crystal; symmetry; case; functional; electron affinity [eV]
(1 0 0)-oriented Al2S3 surface; C2/m; film thickness 14.9 Å; HSE12; 4.04
(1 0 0)-oriented Pb5S3SeTe surface; Imm2; film thickness 8.5 Å; GAM; 3.42
(11-20)-oriented Mg2Cd3Te5 surface; R3m; film thickness 9.2 Å; r2SCAN; 3.52
(11-20)-oriented YScCTe surface; P63mc; film thickness 3.7 Å; r2SCAN; 2.61